C₁₄H₁₄N₄O₄ (P1̄, #2), pressurized to 2 GPa; GW (G₀W₀@PBE); calculated smallest direct gap: 4.000 eV
HgLi₂SiSe₄ (I4̄2m, #121); r2SCAN0; calculated smallest direct gap: 3.247 eV
YKCs₂Br₆ (Fm3̄m, #225), +3.6% equibiaxial strain in (001), other strain components zero; AM05; calculated smallest direct gap: 4.284 eV
YAu2Cu3O6 (C2/m); MN12-SX; calculated smallest direct gap: 1.681 eV